the bond-breaking step MoCl4* → MoCl3* + chlorine adatom on molybdenum (110) with a preadsorbed CO density of 10.7 nm⁻² (1.12 nm² cell) was studied in rev-vdW-DF2 (remark: the saddle has no imaginary mode on a rigid slab), where its molybdenum-chlorine distance in the activated complex (bond being broken) equals 2.94 Å, its net Bader charge of the adsorbate at the transition state equals -0.53 e and its E_ZPE(TS) − E_ZPE(IS) equals 0.01 eV.